Calculated properties

## trigonal molybdenum sulfide selenide [P-3m1]
r2SCAN+SOC results
remark: The undoped crystal's own electrons and holes change the coefficient by 10 μV/K or more up to 10¹⁹ per cm³ at 900 K, and the second set's often at heavier doping and lower temperature too. Those values hang on the gap, and on giving electrons and holes the same relaxation time. r2SCAN usually makes a gap too narrow. HSE06 gives these bands a gap of 1.26 eV
600 K thermoelectric power (TEP) without doping: -203 μV K⁻¹
900 K thermoelectric power (TEP) without doping: -127 μV K⁻¹

## NiCu3 [Pm-3m]
DFT-r2SCAN results
pressure coefficient of the highest-frequency mode: 3.5 cm-1/GPa
Grüneisen parameter of the highest-frequency mode: 2.30
lowest mode gamma of vibrations at 50 cm-1 or higher: 1.84
incompressibility: 179 GPa

## rhombohedral sodium strontium tantalum oxide (NaSr₃TaO₆) [R-3c], hole-type charge carriers
HSE06+SOC results
600 K Seebeck coefficient when doped to 1e+18 carriers per cubic centimeter: 813 μV K⁻¹
600 K Seebeck coefficient when doped to 1e+19 carriers per cubic centimeter: 615 μV K⁻¹
600 K Seebeck coefficient when doped to 1e+20 carriers per cubic centimeter: 417 μV K⁻¹
600 K Seebeck coefficient when doped to 1e+21 carriers per cubic centimeter: 222 μV K⁻¹

## triclinic C₁₂H₁₂F₄O₈Zn [P-1], hole-type charge carriers
HSE06+SOC results
remark: The holes are so heavy that they may hop rather than move in bands, which the calculation assumes
900 K Seebeck coefficient when doped to 1e+18 carriers per cubic centimeter: 766 μV K⁻¹
900 K Seebeck coefficient when doped to 1e+19 carriers per cubic centimeter: 568 μV K⁻¹
900 K Seebeck coefficient when doped to 1e+20 carriers per cubic centimeter: 369 μV K⁻¹
900 K Seebeck coefficient when doped to 1e+21 carriers per cubic centimeter: 166 μV K⁻¹

## Ge3Te2Se [P3m1], electrons
HSE06+SOC results
900 K Seebeck coefficient when doped to 1e+18 carriers per cubic centimeter: -211 μV K⁻¹
900 K Seebeck coefficient when doped to 1e+19 carriers per cubic centimeter: -388 μV K⁻¹
900 K Seebeck coefficient when doped to 1e+20 carriers per cubic centimeter: -245 μV K⁻¹
900 K Seebeck coefficient when doped to 1e+21 carriers per cubic centimeter: -137 μV K⁻¹

## La2Si2O7 [P21/c], electrons
r2SCAN+SOC results
900 K Seebeck coefficient when doped to 1e+18 carriers per cubic centimeter: -653 μV K⁻¹
900 K Seebeck coefficient when doped to 1e+19 carriers per cubic centimeter: -456 μV K⁻¹
900 K Seebeck coefficient when doped to 1e+20 carriers per cubic centimeter: -265 μV K⁻¹
900 K Seebeck coefficient when doped to 1e+21 carriers per cubic centimeter: -111 μV K⁻¹

## cubic Ba-Au-Ga compound BaAuGa [P2₁3]
DFT-r2SCAN results
one-dimensional rms displacement of Ba atoms at 298 K: 0.120 Å
one-dimensional rms displacement of Au atoms at 298 K: 0.118 Å
one-dimensional rms displacement of Ga atoms at 298 K: 0.122 Å

## orthorhombic bismuth selenobromide [Pnma]
r2SCAN and r2SCAN+rVV10 results
total (electronic + ionic) dielectric constant: 33.4

## trigonal BaZn₃B₂O₆F₂ [P-3]
DFT-r2SCAN results
vibrational Helmholtz energy A_vib at 50 K: 79 meV/atom
vibrational Helmholtz energy A_vib at 100 K: 77 meV/atom
vibrational Helmholtz energy A_vib at 200 K: 67 meV/atom
vibrational Helmholtz energy A_vib at 298 K: 49 meV/atom
vibrational Helmholtz energy A_vib at 600 K: -40 meV/atom
vibrational Helmholtz energy A_vib at 1000 K: -210 meV/atom

## trigonal barium niobium oxide (Ba₄Nb₂O₉) [P-3m1], conduction electrons
r2SCAN+SOC results
300 K Seebeck coefficient when doped to 1e+18 carriers per cubic centimeter: -657 μV K⁻¹
300 K Seebeck coefficient when doped to 1e+19 carriers per cubic centimeter: -459 μV K⁻¹
300 K Seebeck coefficient when doped to 1e+20 carriers per cubic centimeter: -267 μV K⁻¹
300 K Seebeck coefficient when doped to 1e+21 carriers per cubic centimeter: -96 μV K⁻¹

## triclinic lanthanum bismuth oxide (La₄Bi₂O₉) [P1]
DFT-HSE06 results
optical dielectric constant: 3.82
index of refraction (n): 1.95
birefringence magnitude: 0.109
sub-bandgap reflectance: 0.104
electronic polarisability: 34.5 Å³ per formula unit

## trigonal nickel tantalate [P321]
r2SCAN+U and HSE06 results
total (electronic + ionic) dielectric constant: 34.7
expt.: NiTa2O6 (P42/mnm): static permittivity = 25 (ceramic, at microwave frequency)